Calculated properties

* Y2InN (space group Cmcm): r²SCAN (remark: the magnetic order is undecided) maximum magnetic moment on an individual atom 0.09 μ_B, magnetisation μ_0M 0.09 T, absolute value of the spin polarization at E_F 4 %
* MnAl2O5 (space group C2/c): r²SCAN maximum magnetic moment on an individual atom 2.49 μ_B, magnetisation μ_0M 0.00 T, E(lowest non-FM order) − E(FM) -1 meV per magnetic atom
* Ni(BF4)F (space group #15): r2SCAN+U+rVV10 maximum magnetic moment on an individual atom 1.73 μ_B, magnetisation μ_0M 0.00 T, E(lowest non-FM order) − E(FM) -6 meV per magnetic atom
* hafnium titanium telluride (Hf5TiTe4) (space group #65): r2SCAN+D4 maximum magnetic moment on an individual atom 0.98 μ_B, magnetisation μ_0M 0.00 T, absolute value of the spin polarization at E_F 0.00 %, E(lowest non-FM order) − E(FM) -6 meV per magnetic atom